Calculated properties

[hybrid DFT (HSE06)] Mo₂SnC (No. 187), on the lattice of Mo2GaC: theoretical band gap = 0.00 eV
[hybrid DFT (HSE06)] Mg₅TiGa₂ (No. 21): theoretical band gap = 0.00 eV
[DFT (PBEsol)] In4Al2N3P3 (C222): theoretical band gap = 0.00 eV
[DFT (r2SCAN)] Pd₇PtIn₄ (No. 2): theoretical band gap = 0.00 eV